Crystal & Symmetry & System & Method & Remark & Result \\
\hline
YbMg$_2$Bi$_2$ & P$\bar{3}$m1, no. 164 & temperature: 300 & Boltzmann equation in PBEsol & - & mean width of the phonons, as a share of their frequency, at 300 K by the Boltzmann equation in PBEsol 1.30 %; share of the lattice thermal conductivity that is tunnelling between modes at 300 K by the Boltzmann equation in PBEsol 1.97 % \\
MgBe$_2$As$_2$ & P$\bar{3}$m1, no. 164 & - & r²SCANh & without LO-TO splitting & highest zone-center phonon 488 cm-1 \\